Calculated properties

HSE06 run on SrTeV₂O₈ (C2/m) finished: onset of the high-absorption region (α ≥ 10/μm) = 2.951 eV, 589 nm reflectivity = 16.29 %, refractive index at 589 nm = 2.353, extinction coefficient κ (λ = 589 nm) = 0.000, refractive index at 193 nm = 2.334, extinction coefficient κ (λ = 193 nm) = 0.882
PBEsol run on Cu₂GeSe₃ (Cmc2₁) finished: onset of the high-absorption region (α ≥ 10/μm) = 0.867 eV, 589 nm reflectivity = 36.83 %, refractive index at 589 nm = 3.231, extinction coefficient κ (λ = 589 nm) = 1.599, refractive index at 193 nm = 2.216, extinction coefficient κ (λ = 193 nm) = 1.888
PBEsol run on FeOs₃In₁₂ (Amm2) finished: onset of the high-absorption region (α ≥ 10/μm) = 0.850 eV, 589 nm reflectivity = 47.79 %, refractive index at 589 nm = 4.798, extinction coefficient κ (λ = 589 nm) = 1.772, refractive index at 193 nm = 0.826, extinction coefficient κ (λ = 193 nm) = 2.477
r2SCAN run on YScS₃ (Cmcm) finished: onset of the high-absorption region (α ≥ 10/μm) = 2.764 eV, 589 nm reflectivity = 26.95 %, refractive index at 589 nm = 3.147, extinction coefficient κ (λ = 589 nm) = 0.182, refractive index at 193 nm = 2.015, extinction coefficient κ (λ = 193 nm) = 1.948
SCAN+rVV10 run on Ca2AgAu3Si2S8 (P2) finished: onset of the high-absorption region (α ≥ 10/μm) = 2.925 eV, 589 nm reflectivity = 22.36 %, refractive index at 589 nm = 2.793, extinction coefficient κ (λ = 589 nm) = 0.029, refractive index at 193 nm = 2.187, extinction coefficient κ (λ = 193 nm) = 1.552
HSE06 run on Se₂Te (C2) (remark: doubtful) finished: onset of the high-absorption region (α ≥ 10/μm) = 1.281 eV
r2SCAN run on Bi₃ScO₆ (R-3) finished: onset of the high-absorption region (α ≥ 10/μm) = 3.394 eV, 589 nm reflectivity = 19.01 %, refractive index at 589 nm = 2.546, extinction coefficient κ (λ = 589 nm) = 0.000, refractive index at 193 nm = 2.096, extinction coefficient κ (λ = 193 nm) = 1.620
HSE06 run on NaLiTi₂Ir₂Sn₂ (P-4m2) finished: onset of the high-absorption region (α ≥ 10/μm) = 2.209 eV, 589 nm reflectivity = 45.38 %, refractive index at 589 nm = 5.126, extinction coefficient κ (λ = 589 nm) = 0.127, refractive index at 193 nm = 1.691, extinction coefficient κ (λ = 193 nm) = 2.605
r2SCAN run on ullmannite-type IrSbSe finished: onset of the high-absorption region (α ≥ 10/μm) = 1.969 eV, 589 nm reflectivity = 47.57 %, refractive index at 589 nm = 5.331, refractive index at 193 nm = 1.873, extinction coefficient κ (λ = 193 nm) = 2.396
r2SCAN+D4 run on Bi₃Sb₅O₄S₈ (Imm2) finished: onset of the high-absorption region (α ≥ 10/μm) = 1.001 eV, 589 nm reflectivity = 47.38 %, refractive index at 589 nm = 3.494, extinction coefficient κ (λ = 589 nm) = 2.522, refractive index at 193 nm = 1.279, extinction coefficient κ (λ = 193 nm) = 2.237
PBEsol run on Bi₂GeO₅ (Cmc2₁) finished: onset of the high-absorption region (α ≥ 10/μm) = 3.745 eV, 589 nm reflectivity = 18.89 %, refractive index at 589 nm = 2.538, extinction coefficient κ (λ = 589 nm) = 0.000, refractive index at 193 nm = 2.408, extinction coefficient κ (λ = 193 nm) = 1.504
HSE06 run on CsRbI2Cl12 (R-3m) finished: onset of the high-absorption region (α ≥ 10/μm) = 3.088 eV, 589 nm reflectivity = 13.95 %, refractive index at 589 nm = 2.192, extinction coefficient κ (λ = 589 nm) = 0.000, refractive index at 193 nm = 0.880, extinction coefficient κ (λ = 193 nm) = 1.810
PBEsol run on Ba₃SrSnS₅ (Cm) finished: onset of the high-absorption region (α ≥ 10/μm) = 1.646 eV, refractive index at 193 nm = 1.940, extinction coefficient κ (λ = 193 nm) = 1.602
MS-B86bl run on Si8P7N (Cm) finished: onset of the high-absorption region (α ≥ 10/μm) = 1.824 eV, 589 nm reflectivity = 36.67 %, refractive index at 589 nm = 3.899, extinction coefficient κ (λ = 589 nm) = 0.791, refractive index at 193 nm = 1.753, extinction coefficient κ (λ = 193 nm) = 2.703
r2SCAN run on 2H-SiC (P6₃mc) finished: onset of the high-absorption region (α ≥ 10/μm) = 5.366 eV, 589 nm reflectivity = 20.32 %, refractive index at 589 nm = 2.641, extinction coefficient κ (λ = 589 nm) = 0.000, refractive index at 193 nm = 4.249, extinction coefficient κ (λ = 193 nm) = 1.424 [lab value: refractive index = 2.6686 (2H, at 500 nm)]
revTPSS run on Cs₂LiSb (Cmcm) finished: onset of the high-absorption region (α ≥ 10/μm) = 1.824 eV, 589 nm reflectivity = 36.99 %, refractive index at 589 nm = 3.453, extinction coefficient κ (λ = 589 nm) = 1.445, refractive index at 193 nm = 1.002, extinction coefficient κ (λ = 193 nm) = 0.844